Calculated properties

We ran r²SCAN+rVV10 with HSE06 band edges on I41/amd TiO2(112) on Pnma Sb2S3(100) and found that its valence band lineup (film measured from the substrate) is -2.62 eV and its conduction band lineup (film measured from the substrate) is -0.814 eV.

We ran r²SCAN+rVV10 with HSE06 band edges on P63mc GaN(11-20) on I-42d AgGaTe2(101) and found that its valence band lineup (film measured from the substrate) is -1.28 eV and its conduction band lineup (film measured from the substrate) is 0.866 eV.

We ran r²SCAN+rVV10 with HSE06 band edges on a film of BeO(10$\bar{1}$0) [P6$_3$mc] on BeAl$_2$O$_4$(100) [Pnma] and found that its valence band lineup (film measured from the substrate) is -1.40 eV and its conduction band lineup (film measured from the substrate) is -0.213 eV.

We ran r²SCAN+rVV10 with HSE06 band edges on a film of CaO$_2$H$_2$(0001) [P$\bar{3}$m1] on CaCO$_3$(21$\bar{3}$4) [R$\bar{3}$c] and found that its valence band lineup (film measured from the substrate) is 0.143 eV and its conduction band lineup (film measured from the substrate) is -0.847 eV.

We ran r²SCAN+rVV10 with HSE06 band edges on Fm-3m CeO2(111) on P-3m1 La2O3(0001) and found that its valence band lineup (film measured from the substrate) is 0.277 eV and its conduction band lineup (film measured from the substrate) is -1.52 eV.

We ran r²SCAN+rVV10 with HSE06 band edges on a film of KI(110) [Fm$\bar{3}$m] on PbS(100) [Fm$\bar{3}$m] and found that its valence band lineup (film measured from the substrate) is -1.96 eV and its conduction band lineup (film measured from the substrate) is 2.31 eV.

When a film of CaHBr(001) [P4/nmm] on Sr$_2$Nb$_2$O$_7$(010) [Cmc2$_1$] is calculated with r²SCAN+rVV10 with HSE06 band edges, the valence band lineup (film measured from the substrate) is 0.542 eV and the conduction band lineup (film measured from the substrate) is 1.64 eV.

We ran r²SCAN+rVV10 with HSE06 band edges on a film of Ar(111) [Fm$\bar{3}$m] on Si$_3$N$_4$(0001) [P6$_3$/m] and found that its valence band lineup (film measured from the substrate) is -4.26 eV and its conduction band lineup (film measured from the substrate) is 0.358 eV.

We ran r²SCAN+rVV10 with HSE06 band edges on Fm-3m NaF(100) on F-43m CdSe(100), fit 2 and found that its valence band lineup (film measured from the substrate) is -3.60 eV and its conduction band lineup (film measured from the substrate) is 3.85 eV.

We ran r²SCAN+rVV10 with HSE06 band edges on a film of BN(0001) [P6$_3$/mmc] on BaZnO$_2$(10$\bar{1}$0) [P3$_1$21] and found that its valence band lineup (film measured from the substrate) is 0.377 eV and its conduction band lineup (film measured from the substrate) is 1.91 eV.

When a film of GaN(11$\bar{2}$0) [P6$_3$mc] on Si(110) [Fd$\bar{3}$m], fit 2 is calculated with r²SCAN+rVV10 with HSE06 band edges, the valence band lineup (film measured from the substrate) is -1.68 eV and the conduction band lineup (film measured from the substrate) is 0.402 eV. Experiment gives the interface of GaN with Si a valence band offset of 1.8 eV (in size) and a conduction band offset of 0.5 eV (in size).

When a film of MgS(100) [Fm$\bar{3}$m] on HfZrO$_4$(001) [P$\bar{1}$] [baddeleyite (001)] is calculated with r²SCAN+rVV10 with HSE06 band edges, the valence band lineup (film measured from the substrate) is 1.74 eV and the conduction band lineup (film measured from the substrate) is 0.207 eV.

We ran r²SCAN+rVV10 with HSE06 band edges on Fm-3m KCl(100) on I4/mmm OsAl2(001) and found that its valence band lineup (film measured from the substrate) is -4.91 eV and its conduction band lineup (film measured from the substrate) is 0.652 eV.

When a film of MgTe(10$\bar{1}$0) [P6$_3$mc] on CsPbBr$_3$(010) [Pnma] is calculated with r²SCAN+rVV10 with HSE06 band edges, the valence band lineup (film measured from the substrate) is -0.0466 eV and the conduction band lineup (film measured from the substrate) is 1.40 eV.

When a film of ScN(100) [Fm$\bar{3}$m] on AlInP$_2$(112) [P$\bar{4}$m2] [zincblende (110)] is calculated with r²SCAN+rVV10 with HSE06 band edges, the valence band lineup (film measured from the substrate) is -0.162 eV and the conduction band lineup (film measured from the substrate) is -1.43 eV.

When a film of GaN(10$\bar{1}$0) [P6$_3$mc] on B$_6$As(01$\bar{1}$2) [R$\bar{3}$m] is calculated with r²SCAN+rVV10 with HSE06 band edges, the valence band lineup (film measured from the substrate) is -0.335 eV and the conduction band lineup (film measured from the substrate) is -0.527 eV.